Computed values

1. O-bridged dimer HS–Si(O)–O–Si(O)–CN on a surface strained by +0.5%: DFT-PBE strain and crowding energy 1.61 eV per dimer
2. GaAs, doped with 10^18.3 cm⁻³ Be, grown at 720 °C with anion share 0.75 and 10^−1 bar of hydrogen, annealed at 550 °C: VASP (PBEsol) log10 of the holes per cm³ 18.30, log10 of the compensating charge per cm³ 14.55, log10 of the solubility per cm³ 20.71, supersaturation -0.981 eV
3. 20-µm-thick 4H-BAs layer with a doping concentration of 3.7 × 10¹⁵ cm⁻³: DFT-PBEsol energy above the binaries 2.0 meV per atom
4. phosphorus in silicon (001) under bromine at Δμ = −0.44 eV: DFT (r2SCAN) surface energy 0.771 J/m², clearing potential -1.07 eV, distance to a phase boundary 0.62 eV
5. Zr2Sn2S7 (R-3m), neutral S vacancy, S-rich: r2SCAN+rVV10 defect formation energy 0.78 eV
6. RbIn3Br4 (P-1): r2SCAN+rVV10 net moment 0.00 μB/atom
7. Pb2MgTeO6 (Fm-3m): r2SCAN with spin-orbit coupling band gap with spin-orbit coupling in r2SCAN 3.19 eV
8. GaAlO3 (R3c): r2SCAN's harmonic phonons, and in part a learned potential's expansion of a structure that it relaxed and DFT didn't zero-point shift of the gap, with r2SCAN's phonons -640 meV, shift of the gap at 300 K from the static crystal's, with r2SCAN's phonons -747 meV, change of the gap with temperature near 300 K, with r2SCAN's phonons -0.775 meV/K
9. Mg2ThN2 (P-3m1), (01-12)-oriented surface: DFT (r2SCAN) work function 3.69 eV
10. sodium orthovanadate (Na3VO4) (P-421c): DFT (r2SCAN) net moment 0.00 μB/atom
11. indium(I) chloride (InCl) (Cmcm): TASK computed excess of the least direct gap over the band gap in TASK 0.10 eV
12. scheelite YLF, (112)-oriented surface, against: GaAs: band alignment (HSE06, as a correction to r2SCAN+rVV10) barrier for electrons from GaAs by HSE06 at the most stable face 3.65 eV, barrier for holes from GaAs by HSE06 at the most stable face 5.31 eV, limiting barrier from GaAs by HSE06 3.65 eV
13. BaCa2Ti2H14 (I4/mmm): DFT (r2SCAN) energy of formation -0.58 eV/atom
14. LiSbTeO6 (R3): hybrid DFT (HSE06) computed band gap 2.93 eV
15. Tl2Pb3Cl12 (P-3): r2SCAN+rVV10 volume 28.4 Å³/atom
16. kyawthuite (bismuth antimonate) (C2/c): r2SCAN+rVV10 density 8.48 g/cm³, energy above competing phases -81 meV/atom, cohesive energy 4.38 eV/atom